First-principles data

Compound; Space group; Case; Theory; Result
Nb3AlC2N2; P3m1; neutral N-on-C antisite (site 1 of 2), 32-atom cell; r²SCAN; "mean radial shift ⟨Δr⟩ of the defect's first neighbours (negative if inward) -0.019 Å; displacement d_max of the most displaced host atom 0.117 Å"
ordered Ir2Si0.5Ge0.5; #31; -; MACE-MPA-0 (machine-learned potential); ΔHf -0.28 eV/atom